With r2SCAN ΔSCF on r2SCAN+rVV10 geometries, we obtain for a surface N atom (bonded to 2 H, and to Si of the adsorbate; donating an H bond to N; 3.0 Å above the adsorbate-free surface's top heavy atom) beside reacted SiCl4 (split into Cl3H2NSi (with NH2 from the slab, with no bond to the surface) and Cl (on Al)) on AlN(0001), with NH2 on three in four of the top Al atoms and NH3 on the rest (coverage 1.00 per nm²) (remark: its lab check passed, but had no case like this; the slab has an unscreened polarization field; the slab's own field lowers the top's lines by roughly 0.55 eV against the substrate's; other products may be lower) an EB(N 1s) (adsorbate-free surface E_vac = 0, calibrated to one experimental line) of 403.05 eV, a N 1s core-level shift with respect to the substrate line of 2.35 eV and a N 1s initial-state shift vs. the substrate line of 0.98 eV.
Calculations on the surface reaction SiHF3* → SiHF2* + F* on the Si-terminated IrSi(011) surface (axes b < a < c) with r2SCAN+rVV10//rev-vdW-DF2 (remark: not checked against measurements) yield a ΔrE for separately adsorbed species of -1.77 eV.
Calculations on an isolated 1.86 nm thick (100) slab of gold (Au) (space group Fm-3m, cubic) ([001] transport, 9 ML slab, 300 K) with PBEsol on rescaled r2SCAN geometries (remark: not checked against measurements) yield a ballistic conductance per width G/W at -0.2 eV relative to the Fermi level of 19.4 G₀/nm, a ballistic conductance per width G/W at -0.1 eV relative to the Fermi level of 19.4 G₀/nm, a ballistic conductance per width G/W at +0.1 eV relative to the Fermi level of 20.3 G₀/nm and a ballistic conductance per width G/W at +0.2 eV relative to the Fermi level of 20.9 G₀/nm.
With rev-vdW-DF2, we obtain for atomic nitrogen adsorbed on rhodium (111) with nitrogen preadsorbed at 6.0 atoms/nm² (surface cell area 1.01 nm²) (remark: the layer rearranges into a lower form than its reference) an adsorbate net charge from Bader charge analysis of -0.63 e, a ΔΦ (after minus before adsorption) of 0.07 eV and a harmonic ν_max of the adsorbate of 562 cm-1.
Calculations on Fe in an interstitial position in alpha-alumina (space group R-3c, rhombohedral) (charge +1, spin 3/2, about Ci symmetry, nucleus: Al with 6 O at 1.84 to 1.97 Å, 3.68 Å from the atom with the most spin, mean of 2 alike) with r2SCAN on HSE06 geometries yield an atomic spin population (Voronoi partitioning) of 0.002 electrons.
Calculations on Ge–Si bond oxidation in Ge(GeH3)2(OH)-SiH3 (SiGe model cluster) by aqueous HO2⁻ (3 extra explicit H2O, [etchant] = 1 M, multistep oxidation pathway) with LC-ωPBE-D3(BJ)/SMD//B3LYP-D4 (remark: this method missed its lab check) yield a G_rel of the reactant complex (RC) at 25 °C, with the infinitely separated reactants set to zero of 7.9 kJ/mol, a free energy of the Si–O bond-forming transition state TS1 relative to the isolated reactants at 25 °C of 29.8 kJ/mol, a G_rel of the first intermediate (uncleaved bond) at 25 °C, referenced to the free reactants of 13.1 kJ/mol, a relative Gibbs free energy of intermediate 2 at 25 °C (bond broken and not replaced, separated reactants = 0) of 25.4 kJ/mol, a Gibbs energy of the third transition state relative to the separated reactants (Ge-O forms and O-O breaks, 25 °C) of 54.1 kJ/mol and a ΔG(separated reactants → product complex) at 25 °C of -437.0 kJ/mol.
Calculations on the reaction PhCOOH → C7H5O2* + H* (by C-H scission; PhCOOH = benzoic acid) on pristine Ru(0001) (1.01 nm² supercell) with optB88-vdW//r2SCAN+rVV10 (remark: r2SCAN+rVV10 missed its lab check on barriers) yield an energy barrier with respect to the adsorbed state of 0.91 eV and a transition-state energy relative to the separated reactants of -1.66 eV.
Calculations on the 12 O atoms (those within 4 Å of the defect) at an O vacancy (charge +2; the missing O was bonded to 1 In, 1 Ga and 2 Zn; nearest metals Zn at 2.4 Å, Zn at 2.4 Å, Ga at 2.6 Å, Zn at 3.3 Å and Ga at 3.4 Å) in amorphous 1:1:2 indium-gallium-zinc oxide with r2SCAN meta-GGA (remark: not checked against measurements; a learned potential made the glass; includes a lasting rearrangement of the glass; without the cell's charged background, about 0.2 eV higher per unit of positive charge) yield an average initial-state O 1s core-level binding energy shift relative to the same atoms in the defect-free structure of -0.36 eV.
With RPBE, we obtain for a substitutional Si dopant in tantalum (Ta) (space group Im-3m, cubic) (remark: the same calculation in PBEsol missed its lab check) a relaxation volume ΔV_rel of -5.0 Å³, a dE_f/dε for biaxial strain in the (110) plane, tension positive of 58 meV/% and a formation energy change per unit tensile strain under [100] uniaxial stress of 14 meV/%.
With DD-r2SCAN, we obtain for the N–vacancy complex (N_P–Va_P) in gallium phosphide (GaP) (most stable configuration of each charge state) (remark: not checked against measurements) an Ω_rel for q = +1 with EF at the valence-band maximum of -27.3 Å³, a relaxation volume (charge state +1, electron reservoir at the CBM) of -30.1 Å³, a lowest (most negative or least positive) strain derivative of the formation energy among defect orientations, (001) biaxial tension, charge state +1, Fermi level at the valence band maximum of 113 meV/%, a maximum dE_f/dε over defect orientations for biaxial tensile strain in the (001) plane, q = +1, EF at the VBM of 236 meV/%, a lowest slope of formation energy vs. tensile strain among defect orientations, uniaxial stress along [110], charge +1, Fermi level at the valence band maximum of 26 meV/% and a formation energy change per unit tensile strain under [110] uniaxial stress, highest value over orientations, q = +1, EF at the valence band maximum of 168 meV/%.
Calculations on the aqueous oxidation of the Si-H bond of Si-H on the dimer of a nine-atom cage cut from Si(100) and capped with H (a cluster model of silicon) by peracetic acid (+3 explicit H2O, 1 M etchant, 1-step oxidation) with PBE0-D3(BJ)/SMD//B3LYP-D4 (remark: this method missed its lab check; the change with temperature is unreliable; B3LYP-D4 and ωB97M-V disagree, so the saddle may be misplaced) yield a log10 k (Eyring, per bond, k in s⁻¹, 80 °C, 1 M etchant) of -4.4.
Calculations on one H2 molecule in borosilicate glass (BSG) with 4 B atoms per 15 Si atoms (Si30B8O72 cell) (guest stationary in the most stable position of one cell, its centre 2.95 Å from the nearest atom of the empty glass, nearest guest–host pair H–O at 2.78 Å) with r2SCAN+rVV10 (remark: the glass is a bond-switching model) yield a highest harmonic frequency from the guest-only partial Hessian of 4350 cm-1, a 2nd highest harmonic vibrational wavenumber of the guest in the rigid glass of 290 cm-1, a rigid-host harmonic frequency ω of guest mode 3 (in descending order of frequency) of 200 cm-1, an ω_harm of the guest (4th highest mode, fixed host) of 180 cm-1 and an ω_harm of the guest (5th highest mode, fixed host) of 130 cm-1.
Calculations on a C atom occupying a Si lattice site in beta-silicon nitride (space group P6_3/m, hexagonal) (charge +1, spin 1/2, about Cs symmetry, nucleus: Si with 4 N at 1.73 Å, 1.73 Å from the atom with the most spin) with DD-PBE0 on HSE06 geometries yield an atomic spin population (Voronoi partitioning) of 0.007 electrons.
With CCSD(T)//ωB97X-D3(BJ), we obtain for the gas-phase dissociative electron attachment e⁻ + Mo(NMe2) → Mo⁻ + NMe2 (remark: not checked against measurements) a thermochemical threshold at 0 K of 1.54 eV.
With B2GP-PLYP-D3(BJ)//ωB97X-D3(BJ), we obtain for the gas-phase dissociative electron attachment e⁻ + RhMe → Rh + CH3⁻ (remark: not checked against measurements; a ground state's spin is unsure; an atom's spin-orbit lowering may be too small) a thermochemical threshold at 0 K of 2.37 eV.
Calculations on the initial uptake of (tert-butylimido)tris(dimethylamido)tantalum after the inhibitor aniline (100 Pa; a full layer wherever it stays) on pair of bare W(110) and, as its reference, amorphous SiO2 with 4.1 OH/nm² (precursor supplied at 10 Pa) with transition-state theory on r2SCAN+rVV10 (no better than guessing on published processes) (remark: this method missed its lab check on sticking probabilities; first steps on ideal surfaces, not a film's selectivity; one patch of a glass that a learned potential made; the slab has a lower form; this approach missed its lab check on selectivity; uptake on W(110) is rough) yield a decadic logarithm of the uptake rate ratio r(W(110))/r(SiO2) at 150 °C of -1.8, a decadic logarithm of the uptake rate ratio r(W(110))/r(SiO2) at 250 °C of -3.5 and a decadic logarithm of the uptake rate ratio r(W(110))/r(SiO2) at 350 °C of -4.5.
Calculations on interstitial H near the interface of amorphous Al2O3 on amorphous In3GaZn2O8 (3.2 Å into the amorphous Al2O3 from interface 1, bonded to 1 O at charge +1, bonded to 2 Al + 1 Zn at charge -1) with HSE06 hybrid DFT (remark: one site in one model) yield a net spin moment of the cell at charge +1 of 0.00 Bohr magnetons, a shortest bond length of the H atom, to O, charge state +1 of 0.980 Å and an IAO atomic charge of H for the defect in charge state +1 of 0.39 e.
Calculations on Si0.5Ge0.5(100)-(2×1), with one H on each dimer atom, after adsorbing 1.6 HF per nm² (1.23 nm² surface cell) with r2SCAN+rVV10 (remark: a rebuilt layer, which a real surface needn't reach; one random arrangement of the alloy) yield a ⟨q_Bader⟩ before modification, surface Si sites taking up 2 added F of 0.86 e, a post-modification mean Bader charge of surface Si bound to 2 added F of 1.65 e, a ⟨d⟩ before modification (intact back bonds to Ge and Si, surface Si receiving 2 added F) of 2.369 Å and a mean interatomic distance along the retained back-bonds between surface Si bound to 2 newly introduced F and its Ge and Si neighbours, following modification of 2.355 Å.
Calculations on Si (Fd-3m) doped with 1.56 at.% substitutional Te (7.7×10²⁰ cm⁻³) (periodic charge-neutral doping, pristine r2SCAN lattice constants, SOC not included) with r2SCAN meta-GGA (remark: the same calculation in HSE06 missed its lab check) yield a calculated Δ(EC − EV) on doping for the host-like band edges of -0.082 eV.
Calculations on [SnF4(H2O)2](aq) (oct., spin mult. 1) with ωB97M-V/SMD//B3LYP-D4 with no outer waters yield an IAO partial charge of Sn of 2.17 e, a mean IAO partial charge on the F ligands of -0.65 e, an average intrinsic atomic orbital (IAO) charge per coordinated water molecule of 0.22 e and a charge of the most positive hydrogen atom in the intrinsic atomic orbital basis of 0.458 e.
With PBE0-D3(BJ)/SMD//B3LYP-D4, we obtain for aqueous-phase Ge–H bond cleavage by H2O in a GeH(GeH3)2–H cluster representing germanium (no further explicit waters, etchant at 1 mol/L, direct path with no adduct) (remark: this method missed its lab check; ωB97M-V's barriers for Ge and SiGe are far above those from measured etch rates) a free energy of activation ΔG_act (25 °C, max. rise from reactants or any prior minimum) of 206.0 kJ/mol and a log10(k_Eyring/s⁻¹) per bond at 25 °C in pure water of -23.3.
Calculations on an oxygen vacancy in a Ti3AlC(001)/a-HfO2/Ti3AlC(001) electrode stack (N = 7.2×10¹³ cm⁻², 1.8 Å from the electrode's outermost plane at interface 1, site with 1 Al and 2 Hf bonds) with HSE06 hybrid DFT (remark: one site in one model; run without spin; not checked against measurements) yield an E_f(EF,electrode) relative to molecular O2 of 5.46 eV, an E_scav(O), this site → interstitial in the electrode interior (negative = exothermic) of 1.24 eV, a scavenging energy for moving this site's O into an existing C vacancy in the electrode (negative = favourable) of -0.12 eV and an energy to move O from this site to the nearer interface (negative if favorable) of 0.74 eV.
Calculations on the reaction Cl* + SiH3Cl → H* + SiH2Cl2 on Si(100) (2×1) reconstructed surface with every dimer atom capped by one Cl (1.18 nm² supercell) with r2SCAN+rVV10 yield a Si–Cl separation at the saddle point for the bond that forms of 2.44 Å, a H–Si separation at the saddle point for the bond that forms of 1.63 Å, a Cl–Si separation at the saddle point for the bond that breaks of 2.73 Å, a Si–H separation at the saddle point for the bond that breaks of 1.66 Å, a minimum possible magnitude of the transition state's imaginary frequency of 93 cm-1 and a ZPE contribution to the energy of the transition state measured from the separated reactants of 0.01 eV.
With transition-state theory on HSE06-D3(BJ)//r2SCAN+rVV10, we obtain for tricarbonyl(trimethylenemethane)ruthenium adsorbed on a full inhibitor layer of acetylacetone (enol) (bound by Hacac + OH* → C5H7O2* + H2O; 3.0 per nm²), less one molecule per cell, on hydroxylated (-111) surface of monoclinic ZrO2, with 4.5 bridging OH groups per nm² (1.33 nm² supercell) (remark: not checked against measurements; the reference layer relaxed to a lower form; with estimated vibrations) a molecular desorption activation energy from the local Arrhenius slope at 250 °C of 0.56 eV, a log10 of the first-order rate constant for molecular desorption in s⁻¹ at 150 °C of 10.9, a log10 of the first-order rate constant for molecular desorption in s⁻¹ at 250 °C of 12.2 and a log10 of the first-order rate constant for molecular desorption in s⁻¹ at 350 °C of 13.0.
With RPBE on rescaled r2SCAN geometries (VASP), we obtain for Cu on Al's site at the intrinsic stacking fault on (111) in Al (space group Fm-3m) (remark: not checked against measurements) a segregation energy at the site closest to the fault plane (negative = bound) of 0.041 eV and a ΔE_seg (most favorable site near the fault, negative = segregation favored) of -0.022 eV.
Calculations on the gas-phase reaction SiHMe3 → SiMe3 + H with ωB97M(2)//PBE0-D3(BJ) yield a BDE_298 of 397.2 kJ/mol.
Calculations on RuO4 adsorbed on a full inhibitor layer of 1,2,4-triazole (bound by triazole + OH* → C2H2N3* + H2O; 3.4 per nm²) on OH-terminated amorphous SiO2 (4.1 OH nm⁻²) (1.45 nm² supercell) with r2SCAN+rVV10 (remark: not checked against measurements; one patch of a glass that a learned potential made; the slab has a lower form) yield a molecular adsorption energy (negative if bound) of -0.54 eV.
Calculations on the bcc Mo(110) / one sheet of graphene / bcc Mo(110) junction (bottom to top, 6:8:6 surface-cell match, max strain 2.3%, close-packed rows of each layer rotated 7° then 7° from the layer below, zigzag rows for the sheet) with r2SCAN+rVV10 (remark: an idealized interface; a layer is distorted or partly rebuilt) yield a net sheet charge density of the lower Mo (Bader partitioning) of 2.7 e/nm², a net Bader charge per area of the graphene of -5.5 e/nm² and an electrons lost per unit area by the upper Mo (Bader analysis, negative if gained) of 2.7 e/nm².
Calculations on 12.5 cat.% Y-doped monoclinic (P21/c) ZrO2 with charge-compensating vacancies on 3.12% of the oxygen sites and the dopants filling consecutive cation planes perpendicular to the c axis of the polar phase (fully relaxed Zr28Y4O62 supercell) with HSE06 hybrid DFT yield a tr(ε^S)/3 (static, relative) of 18.6, an ε∞ (mean) of 4.35, an ε_min^S (static, smallest principal value) of 16.0, an intermediate principal static dielectric constant at constant strain of 19.2 and a largest eigenvalue of the static dielectric tensor at fixed strain of 20.7.
With r2SCAN meta-GGA, we obtain for the polar Pca2₁ phase of HfO2 with 6.25 cat.% Al and compensating vacancies on 1.56% of O sites ((001) layer, +1% biaxial strain, one quasi-random Hf30Al2O63 structure, lowest polarization-inversion path found with no constraint on the path, 32 formula units) (remark: not checked against measurements) a ferroelectric switching barrier of 35.7 meV per formula unit.
Calculations on HF-induced Ge-Ge bond breaking in GeHF2-GeH3 (a germanium cluster model) in water (1 M etchant, 3 more waters treated explicitly, associative channel) with B3LYP-D4/C-PCM (remark: this method missed its lab check; the vibrations don't confirm a saddle; ωB97M-V's barriers for Ge and SiGe are far above those from measured etch rates) yield a ΔG(lower → upper point) at T = 25 °C using the barrier-determining pair from ωB97M-V of 186.6 kJ/mol.
Calculations on the reaction NMe2* → MeN=CH2* + H* (ligand's decomposition on a metal; following HNMe2 → NMe2* + H) on bare Mo(110) surface (1.12 nm² surface cell) with rev-vdW-DF2//r2SCAN+rVV10 yield a barrier height of 0.59 eV and a barrier for the reverse reaction of 1.00 eV.